Computed values

1. rhombohedral Zn2InSc3O8 [R-3m]: DFT-LDA (remark: doubtful) hole conductivity effective mass (directional harmonic mean) 0.939 m_e
2. trigonal lithium calcium aluminum fluoride [P-31c], biaxially strained by +1.5% in the (0001) plane: DFT (PBEsol) (remark: doubtful) hole conductivity effective mass (directional harmonic mean) 7.468 m_e
3. monoclinic Zr2SSe3 [C2], keeping the Sn2SSe3 lattice: LAK hole conductivity effective mass (directional harmonic mean) 2.077 m_e
4. GeC [P3m1], -4.5% biaxial strain in the (0001) plane: GFN1-xTB (tight binding) hole conductivity effective mass (directional harmonic mean) 0.655 m_e, E_strained − E_unstrained 66.26 meV atom⁻¹, ⟨σ_∥⟩ (tension positive) -20.41 GPa
5. monoclinic Cd4Mn2Se3Te3 [Pm]: DFT (r2SCAN) hole conductivity effective mass (directional harmonic mean) 0.236 m_e, maximum atom-resolved spin moment 4.348 Bohr magnetons
6. SrGe6N8 [Imm2]: DFT (r2SCAN) hole conductivity effective mass (directional harmonic mean) 1.351 m_e
7. monoclinic HfSi5N8 [Pm]: GFN1-xTB (tight binding) hole conductivity effective mass (directional harmonic mean) 2.447 m_e, arithmetic mean of the Voigt and Reuss shear moduli 54.57 GPa, Young's modulus (Voigt–Reuss–Hill average) 147.3 GPa, Poisson's ratio (Voigt–Reuss–Hill average) 0.349, speed of sound (longitudinal, polycrystalline) 7.449 km/s
8. rhombohedral Be3MgS2Te2 [R3m]: DFT (r2SCAN) hole conductivity effective mass (directional harmonic mean) 0.388 m_e
9. Li9P2N [R-3m], +3% biaxial strain in the (10-10) plane, other dimensions held: optB86b-vdW hole conductivity effective mass (directional harmonic mean) 0.943 m_e
10. monoclinic Zr3Si3N8 [Pm]: DFT (PBE) (remark: doubtful) hole conductivity effective mass (directional harmonic mean) 1.550 m_e
11. Ga3AlPAs3 [Amm2], +1.6% uniaxial strain along [010], other dimensions held: DFT (PBE) hole conductivity effective mass (directional harmonic mean) 0.115 m_e, E_strained − E_unstrained 2.163 meV atom⁻¹, σ_uniaxial (tensile > 0) 1.993 GPa
12. monoclinic HfPtS4 [P2/m], biaxially strained by -0.8% in the (001) plane: DFT (PBEsol) hole conductivity effective mass (directional harmonic mean) 0.567 m_e
13. tetragonal Al3InN4 [I4/mmm]: DFT (r2SCAN) (remark: doubtful) hole conductivity effective mass (directional harmonic mean) 0.469 m_e
14. hexagonal Sc2BN3 [P6_3mc]: DFT-LDA hole conductivity effective mass (directional harmonic mean) 4.303 m_e
15. titania(B), under uniaxial strain of +1.2% in the [010] direction: DFT (PBE) hole conductivity effective mass (directional harmonic mean) 3.623 m_e, E_strained − E_unstrained 1.142 meV atom⁻¹, σ_uniaxial (tensile > 0) 2.667 GPa; vs observed: unstrained TiO2 (anatase, I41/amd): hole mass 0.8 m_e (298 K)
16. tetragonal NaBiSSe [I4_1md], biaxially strained by -1.5% in the (110) plane: DFT (PBE) hole conductivity effective mass (directional harmonic mean) 0.142 m_e, E_strained − E_unstrained 2.594 meV atom⁻¹, ⟨σ_∥⟩ (tension positive) -1.024 GPa
17. zincblende zinc sulphide, biaxially strained by -2.4% in the (001) plane: revPBE hole conductivity effective mass (directional harmonic mean) 0.381 m_e; vs observed: unstrained ZnS (zincblende, F-43m): hole mass 0.59 m_e (300 K)
18. cubic indium germanate [Fd-3m], biaxially strained by +1% in the (110) plane: DFT (r2SCAN) (remark: doubtful) hole conductivity effective mass (directional harmonic mean) 1.859 m_e
19. 4H-silicon carbide [P6_3mc]: GLLB-SC hole conductivity effective mass (directional harmonic mean) 0.586 m_e; vs observed: hole mass 1 m_e (4H, density-of-states)
20. matlockite-type BaFCl: DFT (PBE) hole conductivity effective mass (directional harmonic mean) 1.712 m_e
21. tetragonal BaCaTi2O6 [P4/mmm], at 12 gigapascals: DFT (PBEsol) (remark: doubtful) hole conductivity effective mass (directional harmonic mean) 1.110 m_e
22. trigonal HfSnSSe3 [P3m1], biaxially strained by +1% in the (0001) plane: TPSS hole conductivity effective mass (directional harmonic mean) 0.284 m_e
23. cubic perovskite CsCdF3 [Pm-3m]: DFT (PBE) (remark: doubtful) hole conductivity effective mass (directional harmonic mean) 1.134 m_e
24. tetragonal BaSrZr2O6 [I-42m]: DFT (PBEsol) (remark: doubtful) hole conductivity effective mass (directional harmonic mean) 2.356 m_e
25. orthorhombic lutetium niobate [Cmmm]: DFT (PBE) hole conductivity effective mass (directional harmonic mean) 3.462 m_e, arithmetic mean of the Voigt and Reuss shear moduli 83.51 GPa, Young's modulus (Voigt–Reuss–Hill average) 216.3 GPa, Poisson's ratio (Voigt–Reuss–Hill average) 0.295, speed of sound (longitudinal, polycrystalline) 6.405 km/s
26. monoclinic Sn2Pt2S7Se [Cm], under uniaxial strain of +3% in the [100] direction: PBE+D3(BJ) hole conductivity effective mass (directional harmonic mean) 0.661 m_e, E_strained − E_unstrained 1.125 meV atom⁻¹, σ_uniaxial (tensile > 0) 0.603 GPa
27. orthorhombic W3MoSe8 [Imm2], under uniaxial strain of -3% in the [001] direction: GFN1-xTB (tight binding) hole conductivity effective mass (directional harmonic mean) 1.267 m_e
28. MgCdZnO3 [P3m1], -1.5% uniaxial strain along [1-100]: DFT (PBE) hole conductivity effective mass (directional harmonic mean) 1.121 m_e, E_strained − E_unstrained 1.272 meV atom⁻¹, σ_uniaxial (tensile > 0) -2.535 GPa
29. trigonal MgZn2Se3 [P3m1]: DFT (PBE) hole conductivity effective mass (directional harmonic mean) 0.349 m_e, arithmetic mean of the Voigt and Reuss shear moduli 21.42 GPa, Young's modulus (Voigt–Reuss–Hill average) 56.48 GPa, C11 82.18 GPa, C12 39.41 GPa
30. trigonal lithium strontium orthosilicate [P3_121], strained +1.12% in shear between [11-20] and [1-100]: DFT (PBEsol) (remark: doubtful) hole conductivity effective mass (directional harmonic mean) 3.230 m_e
31. SrAl2ZrO6 [P4/mmm]: DFT (PBE) hole conductivity effective mass (directional harmonic mean) 0.772 m_e
32. cubic aluminum arsenide, biaxially strained by +0.8% in the (110) plane: GLLB-SC hole conductivity effective mass (directional harmonic mean) 0.283 m_e